Simulation summary

When GeCl3F3Si (C2/m, #12) is calculated with DFT (LDA), the computed energy gap is 4.59 eV.